Calculated properties

Formula & Space group & Theory & Formation energy referenced to the Cm phases of Ge3Si2 and Ge3C2 [meV atom⁻¹] \\
\hline
Ge6Si3C & #8 & LDA & 53.15 \\